Within hybrid DFT (HSE06), GaBiTe$_2$ [R$\bar{3}$m] is found to have a calculated smallest direct gap of 0.412 eV.

Within DFT-PBEsol, the (100) surface plane of Sc$_3$AuO$_6$ [P$\bar{1}$] (12.7 Å slab) is found to have a calculated smallest direct gap of 2.105 eV.

Within hybrid DFT (HSE06), SrScCuTe$_3$ [Cmcm] is found to have a calculated smallest direct gap of 1.243 eV.

The (11$\bar{2}$0) surface plane of KScSe$_2$ [R$\bar{3}$m] (7.9 Å slab) was studied in hybrid DFT (HSE06), where its calculated smallest direct gap equals 2.803 eV.

Within r2SCAN-L, ordered Mg$_{0.2}$Cd$_{0.2}$Hg$_{0.6}$Te [Imm2] is found to have a calculated smallest direct gap of 0.324 eV.

The (100) surface plane of AgHg$_2$AlSe$_4$ [I$\bar{4}$2m] (12.0 Å slab) was studied in hybrid DFT (HSE06), where its calculated smallest direct gap equals 1.866 eV.

The (100) surface of Mg2SnSiAs4 [I-4] (9.0 Å film) was studied in HISS, where its calculated smallest direct gap equals 1.718 eV.

Within HISS+SOC, CdSbO2Cl [P21/m] is found to have a calculated smallest direct gap of 4.066 eV and a directionally averaged hole effective mass (harmonic mean) of 1.134 m_0.